Simulation summary

- Na2Tl (C2221), relaxed using the r2SCAN functional, a the shortest axis and b the longest: r2SCAN with spin–orbit coupling (remark: its Fermi surface is small, so slight doping could change this greatly) areal ballistic conductance for transport normal to the (001) plane 0.0448 ×10¹⁵ S/m², areal ballistic conductance for transport normal to the (100) plane 0.0573 ×10¹⁵ S/m², areal ballistic conductance for transport normal to the (010) plane 0.0442 ×10¹⁵ S/m², areal ballistic conductance for transport normal to the (110) plane 0.0539 ×10¹⁵ S/m², areal ballistic conductance for transport normal to the (101) plane 0.0541 ×10¹⁵ S/m², areal ballistic conductance for transport normal to the (011) plane 0.0468 ×10¹⁵ S/m²
- SrZnSi (P63/mmc), r2SCAN structure: r2SCAN with spin–orbit coupling areal ballistic conductance for transport normal to the (0001) plane 0.0539 ×10¹⁵ S/m², areal ballistic conductance for transport normal to the (10-10) plane 0.120 ×10¹⁵ S/m², areal ballistic conductance for transport normal to the (11-20) plane 0.121 ×10¹⁵ S/m², areal ballistic conductance for transport normal to the (10-11) plane 0.114 ×10¹⁵ S/m²